DFT results

According to HSE03+SOC, Ta3Cu2 in I4/mmm has an electronic density of states near the Fermi level (within about 0.4 eV) of 0.474 states/eV per atom.

At the PBEsol level, neutral W on the Mn site (site 1 of 4) in ordered W0.75Mo0.25Mn2 in P3m1, No. 156 (36-atom cell) shows an electronic density of states near the Fermi level (within about 0.4 eV) of 1.244 states/eV per atom.

According to SCAN+rVV10, LaRu2Ga3 in P6/mmm, No. 191 has an electronic density of states near the Fermi level (within about 0.4 eV) of 0.759 states/eV per atom.

At the HSE06 level, the neutral W vacancy (site 2 of 2) in Ta2W2S3Se5 in P3m1, No. 156 (48-atom cell) shows an electronic density of states near the Fermi level (within about 0.4 eV) of 0.376 states/eV per atom.

At the HSE06 level, Si on the Ga site in Ba2Au6ZnGa in R-3m, No. 166 (1 in 4) shows an electronic density of states near the Fermi level (within about 0.4 eV) of 0.373 states/eV per atom.

According to SCAN, Co2PdAl3 in P4/mmm has an electronic density of states near the Fermi level (within about 0.4 eV) of 0.370 states/eV per atom.

According to r2SCAN+rVV10, HfMoSn2Se8 in C2/m, No. 12 (remark: not the ground state) has an electronic density of states near the Fermi level (within about 0.4 eV) of 0.372 states/eV per atom, a spin polarization around the Fermi energy of 41.16 % and a largest local spin magnetic moment μ_spin of 1.617 μB.

According to HSE06, Cd on the Mo site in TaMoN in P4/nmm, No. 129 (1 in 8) has an electronic density of states near the Fermi level (within about 0.4 eV) of 0.283 states/eV per atom.